DFT results

La2Ag2O2TeSe in P4mm, F on O's site, in the growth that favours it most
functional: r2SCAN with HSE06 band edges
formation energy with Fermi level in mid gap: 0.58 eV

orthorhombic LaYO3 in Pnma, lanthanum-site vacancy, at the chemical potential limit most favorable to the defect
functional: r2SCAN with HSE06 band edges
formation energy with Fermi level in mid gap: -1.03 eV

monoclinic Sr6Sc2Al4O15 in C2, magnesium substituting for scandium, at the chemical potential limit most favorable to the defect
functional: r2SCAN with HSE06 band edges
formation energy with Fermi level in mid gap: -0.50 eV

trigonal Ca3Al3NbSi2O14 in P321, tungsten substituting for niobium, at the chemical potential limit most favorable to the defect
functional: r2SCAN with HSE06 band edges
formation energy with Fermi level in mid gap: -0.50 eV

rutile (TiO2), carbon in an interstitial position, at the chemical potential limit most favorable to the defect
functional: r2SCAN with HSE06 band edges
formation energy with Fermi level in mid gap: -0.92 eV

In6WO12 in R-3, Cl on O's site, site 18f at 0.02 0.18 0.88, in the growth that favours it most
functional: r2SCAN with HSE06 band edges
remark: further charges may be stable
formation energy with Fermi level in mid gap: 0.42 eV

monoclinic Ba2Hf3O8 in C2/m, hafnium-on-barium antisite, at the chemical potential limit most favorable to the defect
functional: r2SCAN with HSE06 band edges
formation energy with Fermi level in mid gap: -0.88 eV

MgAl2TiO6 in R3, Ti on Al's site, site 3a at 0 0 0.21, in the growth that favours it most
functional: r2SCAN with HSE06 band edges
formation energy with Fermi level in mid gap: -1.20 eV

hexagonal ZnO in P6_3mc, chlorine substituting for oxygen, 2b position, (x, y, z) = (1/3, 2/3, 0.29), growth chemical potentials giving the defect its lowest E_form
functional: r2SCAN with HSE06 band edges
remark: further charges may be stable
formation energy with Fermi level in mid gap: -0.48 eV

tetragonal ZnBeGe2N4 in I-4, aluminum substituting for germanium, Wyckoff 2d, x = 0, y = 0.5, z = 0.75, chemical potentials from the competing phases the host would decompose into
functional: r2SCAN with HSE06 band edges
remark: further charges may be stable
formation energy with Fermi level in mid gap: 0.73 eV

Mg2ZnP2 in P3m1, interstitial Mg, in the growth that favours it most
functional: r2SCAN with HSE06 band edges
remark: further charges may be stable
formation energy with Fermi level in mid gap: 2.10 eV

RbNbO3 in P4mm, Ti on Nb's site, in the growth that favours it most
functional: r2SCAN with HSE06 band edges
formation energy with Fermi level in mid gap: 0.43 eV

BaZrO3 in I4/mcm, Cl on O's site, site 4a at 0 0 0.25, in the growth that favours it most
functional: r2SCAN with HSE06 band edges
remark: further charges may be stable
formation energy with Fermi level in mid gap: 0.78 eV

monoclinic TiGeO4 in P2_1/c, chlorine substituting for oxygen, Wyckoff site 4e at 0.35, 0.7, 0.66, growth conditions giving the lowest defect formation energy
functional: r2SCAN with HSE06 band edges
remark: further charges may be stable
formation energy with Fermi level in mid gap: 1.46 eV

BaCa2(CO3)2F2 in Cmcm, La on Ba's site, in the growth that favours it most
functional: r2SCAN with HSE06 band edges
remark: further charges may be stable
formation energy with Fermi level in mid gap: 0.61 eV

tetragonal Ag2MgSnS4 in I-4, manganese substituting for tin, at the chemical potential limit most favorable to the defect
functional: r2SCAN with HSE06 band edges
remark: further charges may be stable
formation energy with Fermi level in mid gap: 1.10 eV

monoclinic K3Cd2SbO6 in C2/m, tungsten substituting for antimony, at the chemical potential limit most favorable to the defect
functional: r2SCAN with HSE06 band edges
remark: further charges may be stable
formation energy with Fermi level in mid gap: 0.28 eV

trigonal BiGaTeO6 in P312, chromium substituting for gallium, at the chemical potential limit most favorable to the defect
functional: r2SCAN with HSE06 band edges
remark: further charges may be stable
formation energy with Fermi level in mid gap: -0.01 eV

Ca2GeSiN4 in I-4, Al on Ge's site, in equilibrium with the phases into which the crystal would decompose
functional: r2SCAN with HSE06 band edges
formation energy with Fermi level in mid gap: 0.53 eV

tetragonal Sr2RhTaO6 in I4/m, vanadium substituting for rhodium, at the chemical potential limit most favorable to the defect
functional: r2SCAN with HSE06 band edges
formation energy with Fermi level in mid gap: 1.24 eV

monoclinic Li2Ti6O13 in C2/m, chlorine substituting for oxygen, 4i site, fractional coordinates 0.16, 0, 0.9, growth regime where this defect forms most readily
functional: r2SCAN with HSE06 band edges
remark: further charges may be stable
formation energy with Fermi level in mid gap: 0.21 eV

Sr4SbAsO in I4mm, N on O's site, in the growth that favours it most
functional: r2SCAN+rVV10 with HSE06 band edges
remark: further charges may be stable
formation energy with Fermi level in mid gap: 0.36 eV

triclinic BaV8O21 in P-1, lanthanum substituting for barium, at the chemical potential limit most favorable to the defect
functional: r2SCAN with HSE06 band edges
remark: further charges may be stable
formation energy with Fermi level in mid gap: 0.14 eV

cubic In2Ge2O7, indium self-interstitial, at the chemical potential limit most favorable to the defect
functional: r2SCAN with HSE06 band edges
remark: further charges may be stable
formation energy with Fermi level in mid gap: 1.51 eV

γ-GaSe in R3m, Se vacancy, site 3a at 0 0 0.48, in the growth that favours it most
functional: r2SCAN+rVV10 with HSE06 band edges
remark: further charges may be stable
formation energy with Fermi level in mid gap: 1.73 eV

rhombohedral Al3O3N in R-3m, oxygen-on-nitrogen antisite, at the chemical potential limit most favorable to the defect
functional: r2SCAN with HSE06 band edges
formation energy with Fermi level in mid gap: -0.90 eV